r2SCAN+rVV10 predicts that one HF molecule in organosilicate glass (SiCOH) with two methyl groups to three Si (modelled as Si27C18O45H54) (at one cell's bottleneck, centred 1.93 Å from the nearest atom of the undisturbed glass, closest contact H to H 2.10 Å, at the transition state) (remark: the glass is a bond-switching model; the gas only turns or shifts at the saddle) has a Bader charge of the molecule of -0.02 e, a bond length in the molecule of 0.935 Å, a largest displacement of an atom of the glass of 1.92 Å and a strain energy of the glass of 0.06 eV. r2SCAN+rVV10 predicts that one CH4 molecule in amorphous SiO2 of ordinary density, built by bond switching (at one cell's lowest site, centred 3.07 Å from the nearest atom of the undisturbed glass, closest contact H to O 2.56 Å, at rest) (remark: the glass is a bond-switching model) has a Bader charge of the molecule of 0.01 e, a longest bond length in the molecule of 1.092 Å, a largest displacement of an atom of the glass of 0.10 Å and a strain energy of the glass of 0.02 eV.